* FeZnPBr in Pm, +1.6% biaxial strain in the (100) plane: PBE net spin moment 0.00 Bohr magnetons per atom
* Na2CuF4 in P21/c, uniaxial strain ε = +3% along [010]: PBE+D4 net spin moment 0.14 Bohr magnetons per atom
* CaCu5-type YCo5, under biaxial strain of -1% in the (0001) plane: PBEsol net spin moment 1.12 Bohr magnetons per atom [measured: unstrained YCo5 (P6/mmm): saturation moment per atom = 1.35 μB]
* CuNiO2 in Pmmm: PBE net spin moment 0.00 Bohr magnetons per atom
* LaTiFe4Si4 in C2/m: r2SCAN+rVV10 net spin moment 0.36 Bohr magnetons per atom
* MnFe2Pt2Co7 in Pmm2: PBEsol net spin moment 1.75 Bohr magnetons per atom
* Mn3Co3Ge2 in Amm2: vdW-DF-cx net spin moment 0.97 Bohr magnetons per atom
* La2RuMnO6 in Fm-3m: TPSS net spin moment 0.39 Bohr magnetons per atom